1. TlFeSe2 [C2/m], (100) surface, 15.4 Å film: DFT-HSE06 (remark: not the ground state; doubtful) density of states within about 0.2 eV of the Fermi level 0.310 states/eV per atom
2. Mn5Ni [P-62m], (10-10) facet, 11.1 Å film: DFT-PBEsol (remark: doubtful) density of states within about 0.2 eV of the Fermi level 1.130 states/eV per atom, spin polarisation near the Fermi level 8.88 %, largest spin moment on one atom 3.455 μB
3. SiGeS4 [P21]: rVV10 (remark: doubtful) hole mass (harmonic mean over directions) 1.530 m_e
4. FrNaH2 [P4/nmm], neutral native H interstitial (H_i), 32-atom cell: DD-RSH-CAM (remark: doubtful: the cell's symmetry or starting geometry may have kept it from a lower structure) calculated widest gap near the Fermi level 2.826 eV, calculated gap between filled and empty levels 2.826 eV, net spin moment of the cell 1 μB, largest spin moment on one atom 0.776 μB
5. Ba3Ru2ZnO9 [P-3m1]: SCAN (remark: doubtful: the average over energy may be far from the value at the Fermi level itself, and can even change the other way) density of states within about 0.4 eV of the Fermi level 0.617 states/eV per atom
6. Y2MoWAs6 [Pm]: LAK (remark: doubtful: it includes the strain energy of another functional's geometry) formation energy -0.3 eV per atom
7. tetragonal FeSi2, (110) facet, 7.6 Å film: DFT (LDA) (remark: doubtful: it includes the strain energy of another functional's geometry) surface energy 2.1 J/m²
8. HfZr2Cr2N5 [C2/m], (010) facet, 8.9 Å film: DFT-HSE06 (remark: doubtful: it includes the strain energy of another functional's geometry) surface energy 1.0 J/m²